Calculated properties

hexagonal Pd₂Ge, biaxial ε_∥ = +1.5%, (101̄0) plane / PBE / DOS within ~0.2 eV of E_F: 0.244 states/eV per atom